Computed values

At the HSE06 level, rutile O<sub>2</sub>Sn(001) surface (d<sub>slab</sub> = 9.7 Å) shows an electron affinity χ of 5.78 eV. In the lab, O2Sn (P42/mnm) shows an electron affinity of 4.3 eV.
According to PBEsol, the (010) surface of M'-YTaO4 (P2/c) (10.8 Å film) has an ionization potential (IP) of 7.62 eV.
At the PBEsol level, AlRu (P4/mmm) (ε<sub>biaxial</sub> = -2.4%, strain plane (001)) shows a lattice parameter a of 2.905 Å and a unit cell dimension c of 3.047 Å.
At the PBE level, a neutral antimony vacancy (VSb) (site 2 of 3) in AgCuLa<sub>2</sub>Sb<sub>4</sub> (P-4m2) (periodic cell with 32 atoms) shows an average outward displacement of the defect's nearest neighbors of -0.017 Å and a displacement d<sub>max</sub> of the most displaced host atom of 0.057 Å.
According to LDA, P substituting for S (site 1 of 3) in TaWS3Se (P3m1) (16.7% P) has an average DOS within approximately ±0.4 eV of the Fermi level of 0.246 states/eV per atom.
At the MACE-MPA-0+D3(BJ) (machine-learned potential) level, a nanosheet of ordered InSe<sub>0.5</sub>S<sub>0.5</sub> (Cm) (1-layer) shows a cleavage energy of 0.30 J/m2.
According to vdW-DF-C09, NbO<sub>5</sub>Ta(010) surface (Cm) (d<sub>slab</sub> = 5.8 Å) has an electron affinity χ of 3.74 eV.
At the PBE level, Ag<sub>3</sub>Co<sub>3</sub>Cu<sub>3</sub>InPd<sub>2</sub> (P3m1) shows an average DOS within approximately ±0.4 eV of the Fermi level of 0.705 states/eV per atom, a spin polarization P close to the Fermi level of -52.44 % and a maximum atom-resolved spin moment of 1.665 μ_B.
According to LDA, PbSeSnTe(11-20) surface (R3m) (d<sub>slab</sub> = 8.8 Å) has an electron affinity χ of 4.15 eV.
According to PBEsol+D3(BJ), BeCdSe<sub>3</sub>Zn(11-20) surface (P3m1) (d<sub>slab</sub> = 7.9 Å) (remark: doubtful: it includes the strain energy of another functional's geometry) has a surface formation energy of 0.55 J/m2.
According to PBE+D4, a slab cut parallel to the (0001) plane of Ag (thickness ~7 Å, In replacing the outermost Ag atoms) has a work function φ of 3.60 eV.
At the PBE level, ordered Ge<sub>0.75</sub>Si<sub>0.25</sub>(11-20) surface (P3m1) (5.9 Å layer with hydrogen surface passivation) shows an ionization potential (IP) of 5.08 eV.
At the PBEsol level, C40 Si<sub>2</sub>Ta(0001) surface (P6<sub>4</sub>22) (d<sub>slab</sub> = 6.6 Å) shows a work function φ of 4.26 eV. As measured, Si2Ta (P6222) has a work function of 4.71 eV (298 K).
According to PBEsol, Sr3Zr2Nb2O12 (R-3m) has a heat of formation of -3.15 eV/atom.
According to PBE, ordered Zn<sub>0.5</sub>Cd<sub>0.5</sub>Ni<sub>2</sub>O<sub>4</sub> (F-43m) has a net magnetization of 0.29 Bohr magnetons per atom.
According to LDA, a gallium atom occupying an indium lattice site (GaIn) in BiInNi<sub>3</sub> (P-6m2) (sublattice concentration 1/6) has an average DOS within approximately ±0.4 eV of the Fermi level of 0.718 states/eV per atom.